First-principles data

revTPSS gives Si3C5 [P-43m] (remark: doubtful: it includes the strain energy of another functional's geometry) an energy of mixing from Si and C in the Fd-3m structure of 82.03 meV/atom. DFT (LDA) predicts that tetragonal Si3C [P-4m2] (remark: doubtful: it includes the strain energy of another functional's geometry) has an energy of mixing from Si and C in the Fd-3m structure of 271.5 meV/atom.